Calculations on ZnRh<sub>5</sub>Mg<sub>2</sub>P<sub>2</sub> [P4/mbm] with r²SCAN yield an average volume of magnesium atoms by Bader partitioning of 5.6 Å3, an average volume of rhodium atoms by Bader partitioning of 18.7 Å3, an average volume of zinc atoms by Bader partitioning of 12.6 Å3 and an average volume of phosphorus atoms by Bader partitioning of 13.0 Å3.
With r²SCAN, we obtain for Nb5VRu2 [I4/mmm] an average volume of niobium atoms by Bader partitioning of 15.4 Å3, an average volume of vanadium atoms by Bader partitioning of 12.6 Å3 and an average volume of ruthenium atoms by Bader partitioning of 19.9 Å3.
Calculations on Ta<sub>2</sub>Zr<sub>3</sub>Ge<sub>3</sub> [P6<sub>3</sub>/mcm] with r²SCAN yield an average volume of zirconium atoms by Bader partitioning of 16.7 Å3, an average volume of tantalum atoms by Bader partitioning of 16.5 Å3 and an average volume of germanium atoms by Bader partitioning of 21.5 Å3.
With r²SCAN, we obtain for Co<sub>6</sub>YGe<sub>6</sub> [Immm] an average volume of yttrium atoms by Bader partitioning of 13.3 Å3, an average volume of cobalt atoms by Bader partitioning of 11.6 Å3 and an average volume of germanium atoms by Bader partitioning of 15.1 Å3.
With r²SCAN, we obtain for Re<sub>2</sub>Nd [P6<sub>3</sub>/mmc] an average volume of neodymium atoms by Bader partitioning of 17.5 Å3 and an average volume of rhenium atoms by Bader partitioning of 20.4 Å3.
With r²SCAN, we obtain for Al<sub>3</sub>GaO<sub>6</sub> [R-3] an average volume of gallium atoms by Bader partitioning of 6.8 Å3, an average volume of aluminum atoms by Bader partitioning of 3.2 Å3 and an average volume of oxygen atoms by Bader partitioning of 11.9 Å3.
Calculations on C<sub>6</sub>H<sub>8</sub>CuN<sub>6</sub>O<sub>8</sub> [P2<sub>1</sub>/c] with r²SCAN+rVV10 yield an average volume of copper atoms by Bader partitioning of 9.4 Å3, an average volume of carbon atoms by Bader partitioning of 6.7 Å3, an average volume of oxygen atoms by Bader partitioning of 13.8 Å3, an average volume of nitrogen atoms by Bader partitioning of 12.3 Å3 and an average volume of hydrogen atoms by Bader partitioning of 2.7 Å3.
With r²SCAN, we obtain for Ca4Au2N [I4/mmm] an average volume of calcium atoms by Bader partitioning of 14.6 Å3, an average volume of gold atoms by Bader partitioning of 45.9 Å3 and an average volume of nitrogen atoms by Bader partitioning of 18.6 Å3.
With r²SCAN, we obtain for Zn<sub>3</sub>Pt<sub>2</sub>Ca [P6/mmm] an average volume of calcium atoms by Bader partitioning of 13.9 Å3, an average volume of platinum atoms by Bader partitioning of 22.7 Å3 and an average volume of zinc atoms by Bader partitioning of 15.0 Å3.
With r²SCAN+rVV10, we obtain for Ce<sub>2</sub>NaKS<sub>4</sub> [Imma] an average volume of potassium atoms by Bader partitioning of 19.5 Å3, an average volume of sodium atoms by Bader partitioning of 10.4 Å3, an average volume of cerium atoms by Bader partitioning of 20.5 Å3 and an average volume of sulfur atoms by Bader partitioning of 34.9 Å3.
With r²SCAN, we obtain for Y3Sc4Pd4 [Immm] an average volume of yttrium atoms by Bader partitioning of 17.9 Å3, an average volume of scandium atoms by Bader partitioning of 13.1 Å3 and an average volume of palladium atoms by Bader partitioning of 34.8 Å3.
With r²SCAN, we obtain for Ag<sub>3</sub>Ca<sub>3</sub>Sb<sub>2</sub>As [P-62m] an average volume of calcium atoms by Bader partitioning of 14.4 Å3, an average volume of silver atoms by Bader partitioning of 23.1 Å3, an average volume of antimony atoms by Bader partitioning of 37.3 Å3 and an average volume of arsenic atoms by Bader partitioning of 27.4 Å3.
Calculations on Rb2KPbBr6 [P21/c] with r²SCAN+rVV10 yield an average volume of rubidium atoms by Bader partitioning of 29.5 Å3, an average volume of potassium atoms by Bader partitioning of 21.1 Å3, an average volume of lead atoms by Bader partitioning of 21.7 Å3 and an average volume of bromine atoms by Bader partitioning of 44.1 Å3.
With r²SCAN+rVV10, we obtain for RbGaPaCl6 [P-31c] an average volume of rubidium atoms by Bader partitioning of 29.0 Å3, an average volume of gallium atoms by Bader partitioning of 25.8 Å3, an average volume of protactinium atoms by Bader partitioning of 19.7 Å3 and an average volume of chlorine atoms by Bader partitioning of 34.9 Å3.
With r²SCAN, we obtain for Pd5AuBi2 [Pmma] an average volume of palladium atoms by Bader partitioning of 16.9 Å3, an average volume of gold atoms by Bader partitioning of 19.3 Å3 and an average volume of bismuth atoms by Bader partitioning of 19.5 Å3.
With r²SCAN, we obtain for Ga<sub>2</sub>Ir<sub>2</sub>CoTi<sub>2</sub>Mg [P-4m2] an average volume of magnesium atoms by Bader partitioning of 5.2 Å3, an average volume of titanium atoms by Bader partitioning of 9.8 Å3, an average volume of cobalt atoms by Bader partitioning of 12.7 Å3, an average volume of iridium atoms by Bader partitioning of 24.5 Å3 and an average volume of gallium atoms by Bader partitioning of 13.9 Å3.